Calculated properties

- Ga<sub>2</sub>Al<sub>5</sub> (space group R-3m): r2SCAN ρ 3.99 g/cm^3, formation energy with respect to competing phases 52 meV per atom, cohesive energy (E<sub>coh</sub>) 3.33 eV/atom, total DOS at the Fermi energy 0.39 per eV per atom
- LuCu3In2O6 (space group C2/m): r2SCAN+U E<sub>f</sub> -1.81 eV/atom